With rev-vdW-DF2, we obtain for MoW2 (P-3m1) (on the lattice of TiW2) an electronic DOS in a window of about ±0.2 eV centered on the Fermi energy of 0.501 states/eV per atom and an average electron speed at the Fermi level of 8.032 10⁵ m/s.
Calculations on Zr₂HgN₂ (No. 99) with DFT (PBEsol) yield an electronic DOS in a window of about ±0.2 eV centered on the Fermi energy of 0.343 states/eV per atom.
Calculations on ordered Si₁.₅Ge₀.₅C (No. 156) with DFT (r2SCAN) yield an electronic DOS in a window of about ±0.2 eV centered on the Fermi energy of 0.188 states/eV per atom.
Calculations on ordered TiW₀.₅Mo₀.₅Si₂ (No. 6) (+1% (001) biaxial strain) with WC yield an electronic DOS in a window of about ±0.2 eV centered on the Fermi energy of 0.498 states/eV per atom.